Simulation summary

We ran r2SCAN meta-GGA on tetragonal SrAu$_{3}$Ga$_{4}$ [P4/mmm] and found that its resistivity times mean free path along worst axis is 24.2 ×10⁻¹⁶ Ω m². We ran r2SCAN meta-GGA on Ca2IrPdP2 [Pmc21] and found that its resistivity times mean free path along worst axis is 31.6 ×10⁻¹⁶ Ω m². When NiIr2Cu [P4mm] is calculated with r2SCAN meta-GGA, the resistivity times mean free path along worst axis is 10.9 ×10⁻¹⁶ Ω m² and the spin polarisation of current is 3 %. We ran r2SCAN meta-GGA on tetragonal Sr$_{2}$Zn$_{4}$Ge$_{3}$Si [P$\bar{4}$m2] and found that its resistivity times mean free path along worst axis is 119 ×10⁻¹⁶ Ω m².